Formula  Functional  Remark  Intrinsic spin Hall conductivity calculated with r²SCAN [ħ/e S/cm]  Collinear spin Hall conductivity from r2SCAN with spins parallel to the spin current [ħ/e S/cm]
orthorhombic Mo9Se11  r²SCAN, intrinsic part, bands filled at 300 K  without its moments  -139  113